Computed values

Formula & Symmetry & Case & Functional & Remark & Result \\
\hline
Si & Fd-3m & ordered alloy with Se on 1 of 16 Si sites, neutral Si15Se cell of symmetry F-43m, in shear on (111) along [11-2], other stresses relaxed & RPBE & - & true (Cauchy) shear stress when sheared by 42% 5.06 GPa \\
cubic W & Im$\bar{3}$m & sheared along [1$\bar{1}$1] on (110), cell otherwise free to relax & PBEsol & - & true (Cauchy) shear stress when sheared by 21% 17.9 GPa \\
rhombohedral LiNbO$_{3}$ & R3c & LiNbO$_{3}$ prototype, fully relaxed shear in the (01$\bar{1}$2)[01$\bar{1}$$\bar{1}$] slip system & RPBE & - & true (Cauchy) shear stress when sheared by 8.4% 4.64 GPa; true (Cauchy) shear stress when sheared by 8.8% 4.57 GPa; true (Cauchy) shear stress when sheared by 9.2% 4.26 GPa; true (Cauchy) shear stress when sheared by 9.6% 3.50 GPa; true (Cauchy) shear stress when sheared by 10.5% -4.76 GPa \\
hexagonal GaN & P6$_{3}$mc & wurtzite-type, sheared along [$\bar{1}$2$\bar{1}$0] on (10$\bar{1}$1) with the remaining stresses relaxed to zero & RPBE & - & true (Cauchy) shear stress when sheared by 1.4% 1.38 GPa; true (Cauchy) shear stress when sheared by 3.5% 3.44 GPa; true (Cauchy) shear stress when sheared by 7% 6.76 GPa; true (Cauchy) shear stress when sheared by 10.5% 9.90 GPa; true (Cauchy) shear stress when sheared by 14% 12.8 GPa; true (Cauchy) shear stress when sheared by 17.5% 15.3 GPa \\
cubic GaAs & F$\bar{4}$3m & sheared along [100] on (001), cell otherwise free to relax & r2SCAN & - & true (Cauchy) shear stress when sheared by 21% 11.1 GPa; true (Cauchy) shear stress when sheared by 24.5% 12.0 GPa; true (Cauchy) shear stress when sheared by 28% 12.6 GPa; true (Cauchy) shear stress when sheared by 29.9% 12.7 GPa; true (Cauchy) shear stress when sheared by 31.5% 12.7 GPa; true (Cauchy) shear stress when sheared by 33.2% 12.3 GPa \\
tetragonal ZrO$_{2}$ & P4$_{2}$/nmc & tetragonal structure, in shear on (010) along [001], other stresses relaxed & PBEsol & - & true (Cauchy) shear stress when sheared by 5.7% 1.02 GPa; true (Cauchy) shear stress when sheared by 6.1% 0.97 GPa; true (Cauchy) shear stress when sheared by 7% 0.86 GPa \\
Ta & Im-3m & in shear on (123) along [11-1], other stresses relaxed & r2SCAN & - & true (Cauchy) shear stress when sheared by 24.5% 9.40 GPa; true (Cauchy) shear stress when sheared by 24.9% 9.21 GPa; true (Cauchy) shear stress when sheared by 25.4% 9.00 GPa; true (Cauchy) shear stress when sheared by 26.2% 8.13 GPa \\
hexagonal ZnO & P6$_{3}$mc & wurtzite-type, sheared along [1$\bar{1}$00] on (0001) with the remaining stresses relaxed to zero & RPBE & - & true (Cauchy) shear stress when sheared by 21% 6.67 GPa; true (Cauchy) shear stress when sheared by 24.5% 7.37 GPa; true (Cauchy) shear stress when sheared by 28% 7.90 GPa; true (Cauchy) shear stress when sheared by 31.5% 8.26 GPa; true (Cauchy) shear stress when sheared by 33.5% 8.33 GPa; true (Cauchy) shear stress when sheared by 35% 8.30 GPa \\
hexagonal SiC & P6$_{3}$mc & 4H, (0001)[1$\bar{1}$00] shear, all other stress components relaxed & PBEsol & - & true (Cauchy) shear stress when sheared by 21% 26.4 GPa; true (Cauchy) shear stress when sheared by 24.5% 28.3 GPa; true (Cauchy) shear stress when sheared by 28% 28.6 GPa \\
AlN & P6$_{3}$mc & ordered alloy with Mg substituting for 1 of 8 Al atoms, wurtzite-type, uncharged Al$_{7}$MgN$_{8}$ cell in space group P3m1, under pure shear stress along [$\bar{1}$2$\bar{1}$0] on (10$\bar{1}$0), remaining stresses relaxed & r2SCAN & - & true (Cauchy) shear stress when sheared by 1.4% 0.67 GPa; true (Cauchy) shear stress when sheared by 3.5% 2.66 GPa; true (Cauchy) shear stress when sheared by 7% 6.22 GPa; true (Cauchy) shear stress when sheared by 10.5% 9.52 GPa; true (Cauchy) shear stress when sheared by 14% 12.2 GPa; true (Cauchy) shear stress when sheared by 17.5% 14.1 GPa \\
cubic Pt & Fm$\bar{3}$m & sheared along [100] on (001), cell otherwise free to relax & RPBE & sensitive to the electronic smearing & true (Cauchy) shear stress when sheared by 1.4% 0.71 GPa; true (Cauchy) shear stress when sheared by 3.5% 1.48 GPa; true (Cauchy) shear stress when sheared by 4.4% 1.63 GPa; true (Cauchy) shear stress when sheared by 5.2% 1.68 GPa; true (Cauchy) shear stress when sheared by 6.1% 1.64 GPa; true (Cauchy) shear stress when sheared by 7% 1.56 GPa \\
cubic AuAl$_{2}$ & Fm$\bar{3}$m & fluorite structure, (001)[100] shear, other stress components relaxed & RPBE & - & true (Cauchy) shear stress when sheared by 1.4% 0.66 GPa; true (Cauchy) shear stress when sheared by 3.5% 1.55 GPa; true (Cauchy) shear stress when sheared by 7% 2.84 GPa; true (Cauchy) shear stress when sheared by 8.8% 3.15 GPa; true (Cauchy) shear stress when sheared by 9.6% 3.18 GPa; true (Cauchy) shear stress when sheared by 10.5% 3.21 GPa \\
cubic CdTe & F$\bar{4}$3m & sheared along [1$\bar{1}$0] on (111), cell otherwise free to relax & r2SCAN & - & true (Cauchy) shear stress when sheared by 1.4% 0.15 GPa; true (Cauchy) shear stress when sheared by 3.5% 0.37 GPa; true (Cauchy) shear stress when sheared by 7% 0.71 GPa; true (Cauchy) shear stress when sheared by 10.5% 1.03 GPa; true (Cauchy) shear stress when sheared by 14% 1.32 GPa; true (Cauchy) shear stress when sheared by 17.5% 1.55 GPa \\
cubic RuAl & Pm$\bar{3}$m & sheared along [1$\bar{1}$1] on (110), cell otherwise free to relax & PBEsol & past the first instability in r2SCAN & true (Cauchy) shear stress when sheared by 21% 17.1 GPa; true (Cauchy) shear stress when sheared by 24.5% 17.9 GPa; true (Cauchy) shear stress when sheared by 26.2% 17.4 GPa; true (Cauchy) shear stress when sheared by 28% 16.0 GPa \\
cubic Al & Fm$\bar{3}$m & sheared along [1$\bar{1}$0] on (111), cell otherwise free to relax & PBEsol & - & true (Cauchy) shear stress when sheared by 1.4% 0.42 GPa; true (Cauchy) shear stress when sheared by 3.5% 1.05 GPa; true (Cauchy) shear stress when sheared by 7% 2.09 GPa; true (Cauchy) shear stress when sheared by 10.5% 2.89 GPa; true (Cauchy) shear stress when sheared by 14% 3.42 GPa \\
cubic TaN & Fm$\bar{3}$m & sheared along [11$\bar{2}$] on (111), cell otherwise free to relax & RPBE & in r2SCAN the structure is unstable, or nearly so, even before it's strained & true (Cauchy) shear stress when sheared by 14% 6.64 GPa \\
rhombohedral Al$_{2}$O$_{3}$ & R$\bar{3}$c & corundum lattice, sheared along [$\bar{1}$100] on the (0001) plane, remaining stresses kept at zero & r2SCAN & past the first instability in r2SCAN & true (Cauchy) shear stress when sheared by 21% 23.4 GPa; true (Cauchy) shear stress when sheared by 22.8% 23.3 GPa; true (Cauchy) shear stress when sheared by 24.5% 22.4 GPa \\
cubic C & Fd$\bar{3}$m & sheared along [001] on (110), cell otherwise free to relax & PBEsol & - & true (Cauchy) shear stress when sheared by 19.9% 92.2 GPa; true (Cauchy) shear stress when sheared by 21% 92.7 GPa; true (Cauchy) shear stress when sheared by 21.9% 90.3 GPa \\
cubic CoSi$_{2}$ & Fm$\bar{3}$m & fluorite-type structure, under a constant hydrostatic pressure of 8 GPa, in shear on (001) along [110], other stresses relaxed, stress and strain counted from the hydrostatic state & r2SCAN & past the first instability in r2SCAN & true (Cauchy) shear stress when sheared by 14% 12.4 GPa; true (Cauchy) shear stress when sheared by 15.8% 12.6 GPa; true (Cauchy) shear stress when sheared by 16.6% 12.7 GPa; true (Cauchy) shear stress when sheared by 17.5% 13.5 GPa; true (Cauchy) shear stress when sheared by 21% 18.0 GPa; true (Cauchy) shear stress when sheared by 24.5% 22.3 GPa \\
cubic Ge & Fd$\bar{3}$m & [11$\bar{2}$] shear on (111) at fixed hydrostatic p = 8 GPa, other σ$_{ij}$ relaxed, σ and ε taken with respect to the unsheared state at p & r2SCAN & - & true (Cauchy) shear stress when sheared by 21% 5.64 GPa; true (Cauchy) shear stress when sheared by 24.5% 5.71 GPa; true (Cauchy) shear stress when sheared by 28% 5.56 GPa \\
NiAl & Pm-3m & in shear on (110) along [001], other stresses relaxed & RPBE & - & true (Cauchy) shear stress when sheared by 1.4% 1.53 GPa; true (Cauchy) shear stress when sheared by 3.5% 3.79 GPa; true (Cauchy) shear stress when sheared by 7% 7.37 GPa; true (Cauchy) shear stress when sheared by 10.5% 10.4 GPa; true (Cauchy) shear stress when sheared by 14% 12.7 GPa; true (Cauchy) shear stress when sheared by 17.5% 14.1 GPa \\
InP & F-43m & under a constant hydrostatic tension of 2 GPa, in shear on (111) along [11-2], other stresses relaxed, stress and strain counted from the hydrostatic state & r2SCAN & - & true (Cauchy) shear stress when sheared by 21% 3.89 GPa; true (Cauchy) shear stress when sheared by 24.5% 4.24 GPa; true (Cauchy) shear stress when sheared by 28% 4.54 GPa; true (Cauchy) shear stress when sheared by 31.5% 4.80 GPa; true (Cauchy) shear stress when sheared by 35% 5.01 GPa; true (Cauchy) shear stress when sheared by 38.5% 5.15 GPa \\
cubic Fe & Im$\bar{3}$m & sheared along [100] on (001), cell otherwise free to relax & r2SCAN & functionals differ widely for this metal & true (Cauchy) shear stress when sheared by 14% 10.8 GPa; true (Cauchy) shear stress when sheared by 14.4% 10.6 GPa; true (Cauchy) shear stress when sheared by 14.9% 9.60 GPa \\
SiO2 & P3121 & α-quartz structure, in shear on (11-20) along [0001], other stresses relaxed & r2SCAN & the indices depend on the axes' setting, which may be turned 180° about c from the usual one & true (Cauchy) shear stress when sheared by 10.5% 3.66 GPa \\
rhombohedral LiTaO$_{3}$ & R3c & LiNbO$_{3}$ prototype, fully relaxed shear in the (0001)[1$\bar{1}$00] slip system & RPBE & - & true (Cauchy) shear stress when sheared by 14% 3.74 GPa \\
Cu & Fm-3m & in shear on (110) along [1-10], other stresses relaxed & r2SCAN & - & true (Cauchy) shear stress when sheared by 1.4% 0.40 GPa; true (Cauchy) shear stress when sheared by 3.5% 0.98 GPa; true (Cauchy) shear stress when sheared by 7% 1.79 GPa; true (Cauchy) shear stress when sheared by 10.5% 2.31 GPa; true (Cauchy) shear stress when sheared by 12.2% 2.45 GPa; true (Cauchy) shear stress when sheared by 14% 2.49 GPa \\
monoclinic HfO$_{2}$ & P2$_{1}$/c & monoclinic baddeleyite phase, a < b < c, β = 100°, sheared on the (110) plane in the [00$\bar{1}$] direction, other stresses relaxed to zero & RPBE & - & true (Cauchy) shear stress when sheared by 1.4% 1.04 GPa; true (Cauchy) shear stress when sheared by 3.5% 2.54 GPa; true (Cauchy) shear stress when sheared by 5.2% 3.70 GPa; true (Cauchy) shear stress when sheared by 6.1% 4.18 GPa; true (Cauchy) shear stress when sheared by 7% 4.60 GPa; true (Cauchy) shear stress when sheared by 7.9% 4.83 GPa \\
Ga2O3 & C2/m & β-gallia-type structure, axes b < c < a, β = 104°, in shear on (100) along [00-1], other stresses relaxed & PBEsol & - & true (Cauchy) shear stress when sheared by 21% 14.1 GPa; true (Cauchy) shear stress when sheared by 21.9% 14.1 GPa; true (Cauchy) shear stress when sheared by 22.3% 14.1 GPa \\
cubic Nb & Im$\bar{3}$m & sheared along [1$\bar{1}$1] on (110), cell otherwise free to relax & RPBE & - & true (Cauchy) shear stress when sheared by 21% 6.64 GPa; true (Cauchy) shear stress when sheared by 22.8% 6.57 GPa; true (Cauchy) shear stress when sheared by 24.5% 6.15 GPa \\
cubic TiN & Fm$\bar{3}$m & sheared along [$\bar{1}$$\bar{1}$2] on (111), cell otherwise free to relax & r2SCAN & - & true (Cauchy) shear stress when sheared by 1.4% 3.10 GPa; true (Cauchy) shear stress when sheared by 3.5% 7.54 GPa; true (Cauchy) shear stress when sheared by 7% 14.2 GPa; true (Cauchy) shear stress when sheared by 10.5% 20.0 GPa; true (Cauchy) shear stress when sheared by 14% 24.9 GPa \\
tetragonal MoSi$_{2}$ & I4/mmm & C11b, [110](001) shear, all other σ$_{ij}$ = 0 & r2SCAN & - & true (Cauchy) shear stress when sheared by 1.4% 2.98 GPa; true (Cauchy) shear stress when sheared by 3.5% 7.43 GPa; true (Cauchy) shear stress when sheared by 7% 14.7 GPa; true (Cauchy) shear stress when sheared by 10.5% 21.3 GPa; true (Cauchy) shear stress when sheared by 14% 27.1 GPa; true (Cauchy) shear stress when sheared by 17.5% 32.1 GPa \\
Mo & Im-3m & in shear on (110) along [1-10], other stresses relaxed & PBEsol & - & true (Cauchy) shear stress when sheared by 17.5% 18.4 GPa; true (Cauchy) shear stress when sheared by 18.4% 17.8 GPa; true (Cauchy) shear stress when sheared by 19.2% 16.9 GPa; true (Cauchy) shear stress when sheared by 21% 14.9 GPa \\